r2SCAN gives HfTiV2O8 (P1) an average volume per atom of 10.5 Å³ per atom. PBE+D3(BJ) gives a free-standing 2D crystal of trigonal PtSeTe (P3m1) (1 layer thick) an E_f of -0.29 eV/atom. r²SCAN+SOC gives the (10-11) surface of PdIr (R-3m) (7.1 Å film) an electronic density of states near the Fermi level (within about 0.2 eV) of 1.267 states/eV per atom. PBEsol gives the (11-20) surface of CdHgSeTe (R3m) (6.7 Å film) a specific surface energy of 0.25 J/m2.